Computed values

We ran r2SCAN on r2SCAN+rVV10 geometries on a surface O atom (bonded to 2 H and Hf; donating an H bond to Cl; 0.2 Å above the adsorbate-free surface's top heavy atom) beside intact adsorbed TiCl4 on OH-terminated m-HfO$_2$($\bar{1}$11) (terminal OH: 2.3 nm⁻², bridging OH: 2.3 nm⁻²) (areal coverage of 0.76 per square nanometer) (remark: a bond of the surface opens) and found that its Bader atomic charge q(O) in the electronic ground state is -1.31 e and its atoms-in-molecules (AIM) charge on O with the core vacancy present and its charge counted is -0.85 e. We ran r2SCAN on r2SCAN+rVV10 geometries on a surface O atom (bonded to Si, and to Mo of the adsorbate; 0.4 Å below the adsorbate-free surface's top heavy atom) beside the adsorbed product of the step O-MoCl4* + H2S → O-MoCl3(SH)* + HCl (earlier: MoCl5 binds at O-H and loses Cl as HCl) on α-cristobalite SiO$_2$(101) slab with single (Q3) silanols at a coverage of 4.9 nm⁻² (areal coverage of 0.61 per square nanometer) (remark: the product may have lower forms) and found that its Bader atomic charge q(O) in the electronic ground state is -1.24 e and its atoms-in-molecules (AIM) charge on O with the core vacancy present and its charge counted is -0.79 e. When Hf on In's site next to a vacancy of In in InGaZnO4 (space group P2/m) (Ga and Zn ordered in rows, charge -2, on the In site with 6 O at 2.15 to 2.21 Å and the In site with 6 O at 2.17 to 2.23 Å, atom: O with 1 Zn at 1.92 Å, 1 Hf at 1.97 Å and 1 In at 2.13 Å, 2.0 Å from the defect) is calculated with DFT (r2SCAN), the ground-state q$_{Bader}$(O) is -1.27 e and the shift in the QTAIM atomic charge of O from its value in the defect-free crystal is 0.01 e. We ran r2SCAN on r2SCAN+rVV10 geometries on an O atom (bonded to C, and to Al of the surface) of intact adsorbed EtCOOH on a-Al$_2$O$_3$ functionalized with OH at 7.2 groups/nm² (areal coverage of 0.90 per square nanometer) (remark: one small patch, and a learned potential made the glass; the surface is metastable, as it has a lower form) and found that its Bader atomic charge q(O) in the electronic ground state is -1.33 e, its atoms-in-molecules (AIM) charge on O with the core vacancy present and its charge counted is -0.76 e and its increase in the adsorbate's Bader electron population with the core hole (an overestimate of the charge transfer) is 0.12.